## Ga2PSb [I-42d, no. 122], Ge_P defect, 1 in 10
HSE results
remark: doubtful: it includes the strain energy of another functional's geometry
substitution energy E_sub: 1.62 eV

## La4Ni3Pb4 [R3], K substituting for La (7-fold site), 1 in 12
r²SCAN+SOC results
remark: doubtful: it includes the strain energy of another functional's geometry
substitution energy E_sub: 1.31 eV

## Co2Ge4La3 [C2/m, no. 12], Bi_Ge defect (3-fold site), 1 in 12
r²SCAN+SOC results
remark: doubtful: it includes the strain energy of another functional's geometry
substitution energy E_sub: 0.88 eV

## WC-type NbN [P-6m2], Co substituting for Nb, 1 in 18
MACE-MPA-0 (machine-learned potential) results
substitution energy E_sub: 3.09 eV